Computed values

| Compound | Space group | System | Functional | Remark | Result |
|---|---|---|---|---|---|
| monoclinic Sn₆Au₂NiPd | P2₁/c, no. 14 | - | r²SCAN | - | minimum interatomic distance 2.551 Å |
| monoclinic Ta₂Zr₄SiC₄ | C2/m, no. 12 | - | PBEsol | - | average volume per atom 14.3 Å³/atom |
| CoRhAs2S2 | P21 | - | HLE17 | - | median optical excitation energy 2.654 eV |
| GaCuMn | - | (11-20)-oriented film, thickness of about 8 Å, with substitution of the outermost Cu by Ni | r²SCAN | - | density of states N(E) averaged over approximately E_F ± 0.2 eV 0.507 states/eV per atom; spin polarisation of the electronic states near the Fermi level -39.73 %; maximum atom-resolved spin moment 4.019 μ_B |
| tetragonal Al₂CoLaMg | P4/mmm, no. 123 | Ni(Co), 1 in every 8 substituted | PET-OMat-S (machine-learned potential) | - | substitution energy -0.11 eV |
| cubic GaYb | Pm-3m, no. 221 | (110)-oriented surface, 7.5 Å slab | PBEsol | 4f levels left out | calculated E_g 0.00 eV |
| tetragonal NiLaCa₂Sr | P4/mmm, no. 123 | neutral V(Ca), 30-atom simulation cell | PBEsol | - | density of states N(E) averaged over approximately E_F ± 0.4 eV 0.945 states/eV per atom |
| monoclinic La₄N₂O₃ | C2/m, no. 12 | (010)-oriented surface, 5.5 Å slab | HSE12 | - | electron affinity 1.57 eV |